DFT results

formula, case, method, remark, electron affinity of the P+ face measured from the bulk EC [eV], bulk-based EA of the negatively polarized surface [eV]
a free-standing (101) film of 8 cation layers cut from polar orthorhombic (Pca21) HfO2, "polar axis c, at -3% biaxial strain, with 1 × (OH⁻ added on the positive face and H⁺ added on the negative face) per 34 Å² cell", one-shot HSE06 on r²SCAN+rVV10 orbitals and geometries, not checked against measurements; sensitive to the arrangement of H; the k-mesh can miss a band edge, 1.03, 0.95